1. Al4TeSeS2 (Pm): DFT (PBE) calculated VBM–CBM gap 1.54 eV
2. NiS (P-3m1), neutral S on the Ni site, 36-atom cell, S-rich growth conditions: PET-OMat-S (machine-learned potential) defect formation enthalpy ΔH$_{f}$ 2.20 eV
3. WReS$_{3}$Te (P2$_{1}$/m), 2D sheet, layer count 3: rVV10 D(E) averaged from about 0.2 eV below to about 0.2 eV above E$_{F}$ 0.425 states/eV per atom
4. bulk Janus 3R-MoSSe, 2D sheet, layer count 3: PBE+D3(BJ) hole effective mass m$_{h}$* harmonically averaged over directions 0.965 m₀
5. MnFe$_{6}$Co (P4/mmm): DFT (PBE) D(E) averaged from about 0.4 eV below to about 0.4 eV above E$_{F}$ 0.939 states/eV per atom, spin polarization ratio near the Fermi energy 24.09 %, largest atomic spin magnetic moment 2.353 Bohr magnetons
6. ordered AlP$_{0.5}$As$_{0.5}$ (R3m), (11-20) surface, t$_{film}$ = 11.8 Å: rSCAN (remark: doubtful: it includes the strain energy of another functional's geometry) surface energy per unit area 0.93 J/m²
7. fcc Ru, neutral interstitial C atom, 27 atoms/cell: DFT (PBE) D(E) averaged from about 0.4 eV below to about 0.4 eV above E$_{F}$ 1.014 states/eV per atom
8. CdAs (Pbca), (010) surface, t$_{film}$ = 11.7 Å: HSE06@PBE calculated VBM–CBM gap 0.90 eV